PbS (lead monosulfide) (space group P2_1/m)
functional: DFT (PBE)
energy of formation: -0.42 eV per atom
lab value: PbS (Fm-3m): formation enthalpy -100.4 kJ/mol, or -0.5203 eV/atom (298 K)

Ni1 Si3 Y3 (space group Imm2)
functional: r2SCAN meta-GGA
density: 4.77 g/cm³
energy above competing phases: 52 meV/atom
cohesive energy: 5.28 eV/atom
states at Fermi level: 0.63 per eV per atom

LaOs5B4 (space group P2/m)
functional: DFT (PBE)
volume: 12.8 Å³ per atom

Ir2 Sc1 V1 (space group I4/mmm)
functional: DFT (PBE)
largest atomic moment: 1.08 μB
magnetisation: 0.00 T
size of the spin polarisation at Fermi level: 0.0 %
lead of parallel spins over the best other order: -40 meV per magnetic atom

Co1 Cs2 Ni1 O4 (space group C2)
functional: r2SCAN+U
energy of formation: -1.26 eV per atom

F6 Li2 Sb1 Tl1 (space group R3)
functional: rev-vdW-DF2
energy of formation: -2.48 eV per atom

B1 Lu3 O6 (space group P-1)
functional: DFT (PBE)
energy of formation: -3.21 eV per atom

Nb1 Rb2 Se4 Tl1 (space group I-42m)
functional: HSE06 hybrid DFT
computed least direct gap: 2.75 eV
computed band gap with spin-orbit coupling: 2.46 eV